Task: estimate the r2SCAN with HSE06 band edges result for a magnesium atom occupying an yttrium lattice site (MgY) in orthorhombic BaY2O4 (Pnma) (growth environment most conducive to this defect, lattice site 4c (0.07, 0.25, 0.39)) (remark: further charges may be stable).
Answer: formation energy in the +1 charge state with the Fermi level at the valence band maximum 1.17 eV, formation energy in the 0 charge state with the Fermi level at the valence band maximum 2.16 eV and formation energy in the -1 charge state with the Fermi level at the valence band maximum 3.09 eV